r2SCAN+rVV10//rev-vdW-DF2 gives NO adsorbed on the (0001) surface of Ru precovered with 1.9 chd per nm² (1.59 nm² cell, chd: 1,3-cyclohexadiene) (remark: the same calculation in rev-vdW-DF2 missed its lab check on clean surfaces) an adsorption energy (negative if bound) of -3.10 eV.